Simulation summary

PBEsol+DMFT run on In2MnZr2S6 (0 1 0) surface [C2/m], 5.4 Å film (remark: not the ground state) finished: largest persistent d-electron local moment in the paramagnet = 4.196 μ_B, largest instantaneous d-shell moment m_inst = 4.289 μ_B
PBEsol+DMFT run on RuCo8 [I4/mmm] finished: largest persistent d-electron local moment in the paramagnet = 0.550 μ_B, largest instantaneous d-shell moment m_inst = 1.573 μ_B, mass enhancement factor = 1.905